{"compound": "Zn2HgTe3 (11-20) surface", "space_group": "P3m1, #156", "system": "4.4 Å film", "method": "LDA", "E_vac − E_CBM [eV]": 3.41}
{"compound": "Al2GaIn2Sb5 (100) surface", "space_group": "Imm2, #44", "system": "6.8 Å film", "method": "PBEsol", "E_vac − E_CBM [eV]": 4.44}